Crystal & Space group & System & Method & Remark & Result \\
\hline
triclinic Al2BaGeS6 & P1 & conduction electrons & r²SCAN+SOC & - & Seebeck coefficient at 300 K (doping 1e+18 per cm³) -636 μV/K; Seebeck coefficient at 300 K (doping 1e+19 per cm³) -439 μV/K; Seebeck coefficient at 300 K (doping 1e+20 per cm³) -250 μV/K; Seebeck coefficient at 300 K (doping 1e+21 per cm³) -89 μV/K \\
Na2Cd(SO4)2 & C2/c & electrons & r²SCAN+SOC & - & Seebeck coefficient at 300 K (doping 1e+18 per cm³) -421 μV/K; Seebeck coefficient at 300 K (doping 1e+19 per cm³) -229 μV/K; Seebeck coefficient at 300 K (doping 1e+20 per cm³) -77 μV/K \\
orthorhombic Bi2O7Sr2 & Imma & hole-type charge carriers & r²SCAN+SOC & The undoped crystal's own electrons and holes change the coefficient by 10 μV/K or more up to 10¹⁸ per cm³ at 600 K and up to 10¹⁹ at 900 K, and the second set's often at heavier doping and lower temperature too. Those values, of which some even have their sign reversed, hang on the gap, and on giving electrons and holes the same relaxation time. r2SCAN usually makes a gap too narrow. HSE06 gives these bands a gap of 1.71 eV & Seebeck coefficient at 300 K (doping 1e+18 per cm³) 695 μV/K; Seebeck coefficient at 300 K (doping 1e+19 per cm³) 496 μV/K; Seebeck coefficient at 300 K (doping 1e+20 per cm³) 298 μV/K; Seebeck coefficient at 300 K (doping 1e+21 per cm³) 106 μV/K \\
hexagonal HgP2 & P63/mmc & hole-type charge carriers & HSE06+SOC & - & Seebeck coefficient at 300 K (doping 1e+18 per cm³) 326 μV/K; Seebeck coefficient at 300 K (doping 1e+19 per cm³) 151 μV/K; Seebeck coefficient at 300 K (doping 1e+20 per cm³) 52 μV/K; Seebeck coefficient at 300 K (doping 1e+21 per cm³) 61 μV/K \\
monoclinic F8HfSn2 & C2/m & conduction electrons & r²SCAN+SOC & - & Seebeck coefficient at 300 K (doping 1e+18 per cm³) -647 μV/K; Seebeck coefficient at 300 K (doping 1e+19 per cm³) -449 μV/K; Seebeck coefficient at 300 K (doping 1e+20 per cm³) -254 μV/K; Seebeck coefficient at 300 K (doping 1e+21 per cm³) -78 μV/K \\
monoclinic Ge3S4Sr & Pm & hole-type charge carriers & r²SCAN+SOC & The undoped crystal's own electrons and holes change the coefficient by 10 μV/K or more up to 10¹⁸ per cm³ at 900 K, and the second set's often at heavier doping and lower temperature too. Those values hang on the gap, and on giving electrons and holes the same relaxation time. r2SCAN usually makes a gap too narrow. HSE06 gives these bands a gap of 1.19 eV & Seebeck coefficient at 300 K (doping 1e+18 per cm³) 563 μV/K; Seebeck coefficient at 300 K (doping 1e+19 per cm³) 366 μV/K; Seebeck coefficient at 300 K (doping 1e+20 per cm³) 174 μV/K; Seebeck coefficient at 300 K (doping 1e+21 per cm³) 33 μV/K \\
Na2Cd3(P2O7)2 & P-1 & holes & r²SCAN+SOC & The holes are so heavy that they may hop rather than move in bands, which the calculation assumes & Seebeck coefficient at 300 K (doping 1e+18 per cm³) 720 μV/K; Seebeck coefficient at 300 K (doping 1e+19 per cm³) 521 μV/K; Seebeck coefficient at 300 K (doping 1e+20 per cm³) 324 μV/K; Seebeck coefficient at 300 K (doping 1e+21 per cm³) 131 μV/K \\
orthorhombic CaP2SrZn & Cmc21 & hole-type charge carriers & HSE06+SOC & - & Seebeck coefficient at 300 K (doping 1e+18 per cm³) 424 μV/K; Seebeck coefficient at 300 K (doping 1e+19 per cm³) 233 μV/K; Seebeck coefficient at 300 K (doping 1e+20 per cm³) 83 μV/K; Seebeck coefficient at 300 K (doping 1e+21 per cm³) 28 μV/K \\
Ba2MgBi2 & Ibam & electrons & r²SCAN+SOC & The undoped crystal's own electrons and holes change the coefficient by 10 μV/K or more up to 10¹⁸ per cm³ at 600 K and up to 10¹⁹ at 900 K, and the second set's often at heavier doping and lower temperature too. Those values hang on the gap, and on giving electrons and holes the same relaxation time. r2SCAN usually makes a gap too narrow. HSE06 gives these bands a gap of 0.51 eV & Seebeck coefficient at 300 K (doping 1e+18 per cm³) -425 μV/K; Seebeck coefficient at 300 K (doping 1e+19 per cm³) -237 μV/K; Seebeck coefficient at 300 K (doping 1e+20 per cm³) -116 μV/K; Seebeck coefficient at 300 K (doping 1e+21 per cm³) -45 μV/K \\
LaAs2 & P21/c & electrons & HSE06+SOC & - & Seebeck coefficient at 300 K (doping 1e+18 per cm³) -453 μV/K; Seebeck coefficient at 300 K (doping 1e+19 per cm³) -261 μV/K; Seebeck coefficient at 300 K (doping 1e+20 per cm³) -99 μV/K; Seebeck coefficient at 300 K (doping 1e+21 per cm³) -22 μV/K \\
monoclinic Ba2Ga2MgP4 & C2/m & conduction electrons & HSE06+SOC & - & Seebeck coefficient at 300 K (doping 1e+18 per cm³) -525 μV/K; Seebeck coefficient at 300 K (doping 1e+19 per cm³) -332 μV/K; Seebeck coefficient at 300 K (doping 1e+20 per cm³) -162 μV/K; Seebeck coefficient at 300 K (doping 1e+21 per cm³) -22 μV/K \\
tetragonal BCu2InSe4 & I-4 & conduction electrons & HSE06+SOC & - & Seebeck coefficient at 300 K (doping 1e+18 per cm³) -248 μV/K; Seebeck coefficient at 300 K (doping 1e+19 per cm³) -91 μV/K; Seebeck coefficient at 300 K (doping 1e+20 per cm³) -27 μV/K \\
cubic PoYb & Fm-3m & conduction electrons & HSE06+SOC & - & Seebeck coefficient at 300 K (doping 1e+18 per cm³) -447 μV/K; Seebeck coefficient at 300 K (doping 1e+19 per cm³) -253 μV/K; Seebeck coefficient at 300 K (doping 1e+20 per cm³) -90 μV/K; Seebeck coefficient at 300 K (doping 1e+21 per cm³) -23 μV/K \\
cubic Bi2Mg6NP & Fm-3m & hole-type charge carriers & r²SCAN+SOC & The undoped crystal's own electrons and holes change the coefficient by 10 μV/K or more up to 10¹⁸ per cm³ at 600 K and up to 10¹⁹ at 900 K, and the second set's often at heavier doping and lower temperature too. Those values hang on the gap, and on giving electrons and holes the same relaxation time. r2SCAN usually makes a gap too narrow. HSE06 gives these bands a gap of 0.61 eV & Seebeck coefficient at 300 K (doping 1e+18 per cm³) 379 μV/K; Seebeck coefficient at 300 K (doping 1e+19 per cm³) 192 μV/K; Seebeck coefficient at 300 K (doping 1e+20 per cm³) 64 μV/K; Seebeck coefficient at 300 K (doping 1e+21 per cm³) 41 μV/K \\
tetragonal Hg4SSeTe2 & I-42m & hole-type charge carriers & r²SCAN+SOC & The undoped crystal's own electrons and holes change the coefficient by 10 μV/K or more up to 10¹⁹ per cm³ at 300 K, up to 10²⁰ at 600 K and up to 10²⁰ at 900 K, and the second set's often at heavier doping and lower temperature too. Those values, of which some even have their sign reversed, hang on the gap, and on giving electrons and holes the same relaxation time. r2SCAN usually makes a gap too narrow. HSE06 gives these bands no gap & Seebeck coefficient at 300 K (doping 1e+18 per cm³) -25 μV/K; Seebeck coefficient at 300 K (doping 1e+19 per cm³) 131 μV/K; Seebeck coefficient at 300 K (doping 1e+20 per cm³) 103 μV/K; Seebeck coefficient at 300 K (doping 1e+21 per cm³) 37 μV/K \\
beta-Pt2Si & - & hole-type charge carriers & r²SCAN+SOC & The undoped crystal's own electrons and holes change the coefficient by 10 μV/K or more up to 10²¹ per cm³ at 300 K, up to 10²¹ at 600 K and up to 10²¹ at 900 K, and the second set's often at heavier doping and lower temperature too. Those values hang on the overlap, and on giving electrons and holes the same relaxation time. HSE06 gives these bands no gap & Seebeck coefficient at 300 K (doping 1e+18 per cm³) 7 μV/K; Seebeck coefficient at 300 K (doping 1e+19 per cm³) 7 μV/K; Seebeck coefficient at 300 K (doping 1e+20 per cm³) 7 μV/K; Seebeck coefficient at 300 K (doping 1e+21 per cm³) 7 μV/K \\